First-principles data

Within HSE06-D3(BJ)//r²SCAN+rVV10 with a ωB97M-V cluster correction, the reaction NH2* + aniline → NHPh* + NH3 (surface group's replacement) on Si(100)-(2×1), with one NH2 and one H on each dimer, and every NH2 on the same side of the row (1.18 nm² cell) (remark: not checked against measurements) is found to have an adsorption energy before reaction (negative if bound) of -0.64 eV, a reaction energy (from the separated reactants to the separated products) of -0.27 eV, a reaction energy (from the separated reactants to the adsorbed products, before desorption) of -0.64 eV and a desorption energy of the gaseous product of 0.37 eV.

Within rev-vdW-DF2//r²SCAN+rVV10, the reaction O-H* + Hf(OMe)4 → O-Hf(OMe)3* + MeOH (first ligand exchange) on low-cristobalite SiO₂(101) with 4.9 single silanol groups per square nanometre (surface supercell of 1.63 nm²) (remark: not checked against measurements) is found to have an adsorption energy before reaction (negative if bound) of -1.24 eV, a reaction energy (from the separated reactants to the separated products) of -1.00 eV, a reaction energy (from the separated reactants to the adsorbed products, before desorption) of -1.79 eV and a desorption energy of the gaseous product of 0.80 eV.